First-principles data

Task: estimate the r2SCAN meta-GGA result for monoclinic FeCo2Pt (C2/m, #12) (remark: doubtful: it includes the strain energy of another functional's geometry).
Answer: formation energy 0.0 eV/atom

Q: What does r2SCAN meta-GGA give for Sc3InGa2N6 (P2/m) (remark: doubtful: it includes the strain energy of another functional's geometry)?
A: The formation energy is -1.1 eV/atom.